a-InGaZnO4 cooled at a rate of 270 × 10¹² K/s, Zn atom (bonded to 4 O; 3.08 Å from the defect) at an O vacancy (charge 0; the missing O was bonded to 2 In and 1 Zn; nearest metals Zn at 1.7 Å, In at 1.9 Å, In at 2.4 Å, Zn at 2.9 Å and Zn at 3.1 Å)
functional: HSE06 on r²SCAN geometries
remark: such values missed their lab check; a learned potential made the glass
⁶⁷Zn quadrupolar coupling constant C_Q: 27.7 MHz